r²SCAN gives Ba4RuO6 in R-3c, no. 167 a heat of formation of -2.46 eV/atom.
r²SCAN gives Fe2CoPd in Fm-3m a heat of formation of -0.01 eV/atom.